{"compound": "vacuum-separated HfO₂ (101) slab containing 6 cation planes and constructed from the tetragonal structure (space group P42/nmc)", "system": "indexing cell: 3.6 × 3.6 × 5.2 Å, surfaces: bare, defects per 45 Å² cell: 1 Ba_Hf and 1 V_O, dopant position: second cation layer", "method": "r2SCAN+rVV10", "remark": "this method missed its lab check; the doped film is only metastable; includes the doped film's leaving its phase with the dopants in the middle", "ΔE(Ba, middle → segregated site), negative if favorable [eV per Ba]": 0.023}